compound  symmetry  system  expt.  functional  remark  result
Cd3Se2S  Cc  -  -  r²SCAN and r²SCAN+rVV10  signs depend on the cell's orientation  r33 4.19 pm/V; r11 -2.98 pm/V; r62 2.97 pm/V; r21 2.96 pm/V; r42 -2.13 pm/V; r23 -2.11 pm/V
vacancy-ordered double perovskite Rb2SnBr6  Fm-3m  holes  -  HSE06+SOC  -  absolute Seebeck coefficient S(T = 900 K) at doping level N = 1e+18 cm⁻³ 766 μV K⁻¹; absolute Seebeck coefficient S(T = 900 K) at doping level N = 1e+19 cm⁻³ 568 μV K⁻¹; absolute Seebeck coefficient S(T = 900 K) at doping level N = 1e+20 cm⁻³ 371 μV K⁻¹; absolute Seebeck coefficient S(T = 900 K) at doping level N = 1e+21 cm⁻³ 180 μV K⁻¹
gallium(III) sulfide (Ga2S3)  I41md, No. 109  -  Ga2S3 (Cc): formation enthalpy = -122.8 kcal/mol (298 K)  r²SCAN+rVV10  -  enthalpy of formation -0.79 eV atom⁻¹
AsP5  Cm, No. 8  at 300 K  -  r²SCAN+rVV10  -  50% quantile of the κL-weighted phonon frequency distribution 77 cm-1; 90% quantile of the κL-weighted phonon frequency distribution 172 cm-1
Sr3BN3  P4/mmm, No. 123  -  -  DFT-r2SCAN  -  wavenumber of the most intense infrared band 1697 cm-1; band strength A of the most intense IR absorption 2228 km/mol; total intensity of the IR-active modes 6749 km/mol; wavenumber of the highest-lying longitudinal polar phonon 1738 cm-1
Pb4Zr3TiO12  Pm  -  -  DFT-r2SCAN  -  hole Fröhlich parameter αh 2.34; polaronic binding energy of a hole 143 meV; m_pol (holes) 1.3 m0; average ħω_LO 59 meV
InNi2BiO6  R3, No. 146  -  -  r²SCAN+U  -  cV(298 K) 0.367 J/g·K
Ga2O3  Pbcn  at 600 K  -  DFT-r2SCAN  -  median mean free path Λ of thermal energy carriers 14 nm; median velocity of the phonons responsible for heat conduction 3.7 km s⁻¹; median heat-carrier lifetime 2.9 ps
MoSr2O5  P1, No. 1  -  -  DFT-r2SCAN  -  high-frequency dielectric constant ε∞ 3.43; ionic part of the relative permittivity 5.94; index of refraction 1.85; linear birefringence 0.070; reflectivity below the band gap 0.089; electronic dipole polarizability 14.1 Å³ per formula unit
AlCaSiO4F  C2/c, No. 15  valence-band holes  -  HSE06+SOC  -  highest power factor normalised by the relaxation time at 300 K 8.6 ×10¹⁰ W/(m K² s); highest power factor normalised by the relaxation time at 600 K 19 ×10¹⁰ W/(m K² s); highest power factor normalised by the relaxation time at 900 K 23 ×10¹⁰ W/(m K² s)
ThCrS3  Pnma, No. 62  -  -  DFT-HSE06  -  high-frequency dielectric constant ε∞ 7.96; index of refraction 2.82; linear birefringence 0.165; reflectivity below the band gap 0.227; electronic dipole polarizability 17.4 Å³ per formula unit
C2H8Cl2MnN4O2  Iba2, No. 45  -  -  r²SCAN+rVV10  without LO-TO splitting  highest phonon wavenumber at q = 0 (without LO–TO splitting) 3629 cm-1
CaTa2O11P2  C2/c, No. 15  -  -  DFT-r2SCAN  -  Ca root mean square displacement (1D RMSD) at 0 K 0.049 angstrom; Ta root mean square displacement (1D RMSD) at 0 K 0.027 angstrom; P root mean square displacement (1D RMSD) at 0 K 0.038 angstrom; O root mean square displacement (1D RMSD) at 0 K 0.059 angstrom
iron distannide (FeSn2)  I4/mcm, No. 140  -  -  DFT-r2SCAN  -  Fe root mean square displacement (1D RMSD) at 298 K 0.078 angstrom; Sn root mean square displacement (1D RMSD) at 298 K 0.083 angstrom
SnTeSe4  P2/m, No. 10  at 300 K  -  r²SCAN+rVV10  -  50% quantile of the κL-weighted phonon frequency distribution 36 cm-1; 90% quantile of the κL-weighted phonon frequency distribution 100 cm-1
KTlO  C2/m  -  -  HSE06+SOC  -  undoped Seebeck coefficient at 900 K -611 μV K⁻¹
CdBaAsF  P4/nmm, No. 129  -  -  HSE06+SOC  -  intrinsic charge-carrier density (ni, 900 K) 3.6e+15 per cm³
SnBeCu2Te4  I-4, No. 82  -  -  r²SCAN+rVV10 and r²SCAN  -  elastic modulus c11 81.1 GPa; elastic modulus c12 45.0 GPa; elastic modulus c13 44.7 GPa; elastic modulus c33 80.1 GPa; elastic modulus c44 36.4 GPa; elastic modulus c66 36.5 GPa
MgV2O5  Cmcm  -  -  PBEsol+U  -  high-frequency dielectric constant ε∞ 3.86; ionic part of the relative permittivity 4.03; index of refraction 1.97; linear birefringence 0.109; reflectivity below the band gap 0.106; electronic dipole polarizability 11.8 Å³ per formula unit
BiSb7Te12  C2/m, No. 12  -  -  r²SCAN+rVV10 and r²SCAN  -  wavenumber of the most intense infrared band 62 cm-1; band strength A of the most intense IR absorption 3714 km/mol; total intensity of the IR-active modes 17199 km/mol; wavenumber of the highest-lying longitudinal polar phonon 162 cm-1
Mn3TiSe6  R3  at 300 K  -  DFT-r2SCAN  -  wavenumber below which modes carry 50% of the heat in a polycrystal with 100 nm grains 50 cm-1; wavenumber below which modes carry 90% of the heat in a polycrystal with 100 nm grains 105 cm-1
indium monosulfide (InS)  C2/m, No. 12  at 600 K  -  r²SCAN+rVV10  -  median mean free path Λ of thermal energy carriers 16 nm; median velocity of the phonons responsible for heat conduction 2.1 km s⁻¹; median heat-carrier lifetime 6.6 ps
InVO8Se2  Pm, No. 6  valence-band holes  -  r²SCAN+SOC  -  highest power factor normalised by the relaxation time at 300 K 4.7 ×10¹⁰ W/(m K² s); highest power factor normalised by the relaxation time at 600 K 8.3 ×10¹⁰ W/(m K² s); highest power factor normalised by the relaxation time at 900 K 11 ×10¹⁰ W/(m K² s)
Hg3OCl4  P213, No. 198  -  -  DFT-r2SCAN  -  average second-order on-site IFC of Hg atoms 161 N/m; average second-order on-site IFC of O atoms 213 N/m; average second-order on-site IFC of Cl atoms 66 N/m